Calculated properties

NaBaAlO<sub>3</sub> (space group C2/c, no. 15) / r²SCAN / density 4.86 g/cm3 / energy above the lowest-energy combination of other phases 17 meV/atom / cohesive energy 5.33 eV/atom
dithulium trisulfide (Tm<sub>2</sub>S<sub>3</sub>) (space group Pnma, no. 62) / r²SCAN / density 7.00 g/cm3 / energy above the lowest-energy combination of other phases 29 meV/atom [measured: density 6.83 g/cm³ (III, Sb2S3 type, single crystal, directly measured density)]
Ba<sub>3</sub>WInP<sub>4</sub> (space group P-1, no. 2) / r²SCAN / formation energy per atom -0.9 eV/atom
Zr<sub>2</sub>RuO<sub>6</sub> (space group P4<sub>2</sub>/mnm, no. 136) / r²SCAN / site magnetic moment (max.) 1.16 μB / μ_0M_s 0.00 T / energy gain of the FM state over the most stable alternative spin configuration -5 meV per magnetic atom
VB<sub>2</sub>O<sub>4</sub> (space group P2<sub>1</sub>, no. 4), start: r²SCAN / spin-polarised G₀W₀@r2SCAN (with PBEsol+U's spin-orbit coupling added) / G0W0 quasiparticle band gap including spin-orbit coupling (r2SCAN starting point) 4.74 eV / CBM spin splitting (G0W0+SOC, r²SCAN starting point) 0.00 eV / spin-orbit-corrected offset of the lowest empty d level above E<sub>C</sub> in single-shot GW starting from r2SCAN 0.00 eV
SrLaNi8B2 (space group P6/mmm, No. 191) / r²SCAN / density 7.76 g/cm3 / energy above the lowest-energy combination of other phases 1 meV/atom / cohesive energy 4.91 eV/atom / electronic DOS g(E<sub>F</sub>) 0.31 per eV per atom
bismuth(I) bromide (BiBr) (space group P-3m1, no. 164) / optB86b-vdW / density 5.26 g/cm3 / energy above the lowest-energy combination of other phases 261 meV/atom / electronic DOS g(E<sub>F</sub>) 0.00 per eV per atom
ZrFe<sub>2</sub>Cu (space group R3m, no. 160) / r²SCAN / net magnetic moment μ 1.0 μB/atom
GaAlN<sub>2</sub> (space group Pmc2<sub>1</sub>, no. 26) / r2SCANh / net magnetic moment μ 0.0 μB/atom
TiW<sub>3</sub>Fe<sub>4</sub> (space group Im-3m, no. 229) / r²SCAN / V/N 14 Å^3/atom
CaRu<sub>2</sub>O<sub>5</sub> (space group Pnma, no. 62), spin polarisation off / r²SCAN / V/N 11 Å^3/atom
PtGaTaTe<sub>5</sub> (space group P2<sub>1</sub>/m, no. 11) / r2SCAN+rVV10 / site magnetic moment (max.) 0.57 μB / μ_0M_s 0.00 T / magnitude of the spin polarization at the Fermi level 0.00 % / energy gain of the FM state over the most stable alternative spin configuration -28 meV per magnetic atom
BaMoS<sub>3</sub> (space group P-1, no. 2) / r²SCAN / net magnetic moment μ 0.0 μB/atom
Mn<sub>3</sub>Co<sub>2</sub>(0001) surface (space group R-3m, no. 166) / r²SCAN / WF 3.9 eV
PdCrSe<sub>3</sub> (space group P2<sub>1</sub>/m, no. 11) / r2SCAN+rVV10 / site magnetic moment (max.) 2.79 μB / μ_0M_s 0.00 T / magnitude of the spin polarization at the Fermi level 0.00 % / energy gain of the FM state over the most stable alternative spin configuration -22 meV per magnetic atom
LaMgTiN<sub>3</sub> (space group C2/c, no. 15) / PET-MAD, harmonic, on a structure that the potential relaxed and DFT didn't / lowest zone-center optical phonon frequency (MLIP, imaginary shown as negative) -58 1/cm / highest zone-centre mode wavenumber from an ML force field neglecting LO/TO splitting 688 1/cm / minimum phonon frequency over cell-doubling q-points with a machine-learned interatomic potential (negative values denote imaginary frequencies) -39 1/cm / most negative phonon frequency (MLIP, 0 if no imaginary modes) -58 1/cm / maximum phonon frequency (machine-learning potential) 736 1/cm
Co<sub>3</sub>Pt<sub>2</sub>O<sub>7</sub> (space group P-3c1, no. 165) / r²SCAN / site magnetic moment (max.) 0.48 μB / μ_0M_s 0.27 T / magnitude of the spin polarization at the Fermi level 82 % / energy gain of the FM state over the most stable alternative spin configuration 4 meV per magnetic atom
rutile niobium(IV) oxide(100) surface (space group P4<sub>2</sub>/mnm, no. 136) / r²SCAN / WF 4.9 eV
CuNbO<sub>4</sub> (space group P2<sub>1</sub>/m, no. 11) / r²SCAN / density 5.13 g/cm3 / energy above the lowest-energy combination of other phases -9 meV/atom / cohesive energy 5.57 eV/atom
NbMn<sub>4</sub>P<sub>5</sub> (space group Pmn2<sub>1</sub>, no. 31), spin polarisation off / r²SCAN / V/N 12 Å^3/atom
MnS2 (space group P-3m1) / r2SCAN+rVV10 / formation energy per atom -0.8 eV/atom [measured: MnS2 (Pa-3): formation enthalpy -53.5 kcal/mol (298 K)]
Co<sub>3</sub>C<sub>2</sub> (space group Pnma, no. 62) / r²SCAN / net magnetic moment μ 0.0 μB/atom
ThCo3 (space group R-3m) / r²SCAN / formation energy per atom 0.0 eV/atom
RbNa(NO<sub>3</sub>)<sub>2</sub> (space group I-42d, no. 122) / r²SCAN / density 2.32 g/cm3 / energy above the lowest-energy combination of other phases 52 meV/atom / cohesive energy 3.82 eV/atom
CoSn<sub>2</sub>Si<sub>2</sub> (space group P1, no. 1) / r²SCAN / V/N 22 Å^3/atom
Cs2MnH9 (space group P63/mmc, No. 194) / r²SCAN / density 3.47 g/cm3 / energy above the lowest-energy combination of other phases 2 meV/atom / cohesive energy 2.30 eV/atom
Fe9F31 (space group Amm2) / r2SCAN+U / net magnetic moment μ 0.0 μB/atom
Na<sub>2</sub>HgSn(10-11) surface (space group P6<sub>3</sub>/mmc, no. 194) / r2SCAN+rVV10 / surface formation energy 0.6 J m⁻²
Mn<sub>5</sub>AgGe<sub>4</sub> (space group Pmm2, no. 25) / r²SCAN / formation energy per atom -0.1 eV/atom
Mg<sub>3</sub>MoN<sub>4</sub> (space group C2, no. 5) / r²SCAN / V/N 10 Å^3/atom
Fe<sub>5</sub>AgSe<sub>2</sub> (space group P4mm, no. 99) / r2SCAN+rVV10 / density 6.69 g/cm3 / energy above the lowest-energy combination of other phases 120 meV/atom / cohesive energy 4.22 eV/atom / electronic DOS g(E<sub>F</sub>) 0.44 per eV per atom
TaNb<sub>4</sub>Ni<sub>4</sub>P<sub>4</sub>(521) surface (space group I4/m, no. 87), spin polarisation off / r²SCAN / WF 4.2 eV